GaB3N2P2, sheet, +2% uniaxial strain in its plane, at right angles to a shortest lattice vector
functional: hybrid DFT (HSE06)
theoretical band gap: 2.5 eV

Ti2NbVO8 (Pmmm)
functional: hybrid DFT (HSE06)
theoretical band gap: 0.0 eV

W3GaC2 (P63/mmc, no. 194), at 4 GPa
functional: MS2
theoretical band gap: 0.0 eV

TiCr2 (Fd-3m)
functional: hybrid DFT (HSE06)
theoretical band gap: 0.0 eV

PtAg3 (I4/mmm, no. 139), at the lattice parameters of PtZn3
functional: DFT (r2SCAN)
theoretical band gap: 0.0 eV

CS14 (R-3m, no. 166), +3% equibiaxial strain in (0001)
functional: r2SCAN+D3(BJ)
theoretical band gap: 2.5 eV

Ca2In (Pnma), +2% biaxial strain in the (001) plane
functional: DFT (r2SCAN)
theoretical band gap: 0.0 eV

Ga4CO4 (Cmc21)
functional: HSE06@PBE
theoretical band gap: 4.2 eV